First-principles data

Crystal; Symmetry; Case; Functional; Specific surface energy [J m⁻²]
CuZnSTe; R3m; (11-20) slab, 5.7 Å slab; DFT-r2SCAN; 0.51
Heusler LiPd2Ge; Fm-3m; (110) slab, 4.2 Å slab; PET-OMAD-S (machine-learned potential); 0.92